First-principles data

At the harmonic transition-state theory on rev-vdW-DF2 level, the surface reaction CH3CHC(O)CHCCHCHC_ads → CH3CHC(O)CHC_ads + CHCHC_ads over Ru(0001) (remark: this method missed its lab check on barriers) shows a log10(k_f/s⁻¹) at 200 °C of 2.2, a log10(k_f/s⁻¹) at 300 °C of 4.1, a log10(k_f/s⁻¹) at 400 °C of 5.5 and a lg(k_rev/s⁻¹) at 300 °C, site-normalised, unit coverages of 5.6.
At the harmonic transition-state theory on optB88-vdW//rev-vdW-DF2 level, the reaction MoO2Cl2* → MoO2Cl* + Cl* on Mo(110) precovered with 14.3 Zn per nm² (1.12 nm² cell) (remark: the same calculation in rev-vdW-DF2 missed its lab check on clean surfaces' barriers; may be too fast, as any rise to the separated fragments isn't counted) shows a log10(k_f/s⁻¹) at 200 °C of 11.0, a log10(k_f/s⁻¹) at 300 °C of 11.3, a log10(k_f/s⁻¹) at 400 °C of 11.5 and a log10 of the reactive sticking coefficient at 300 °C of 0.0.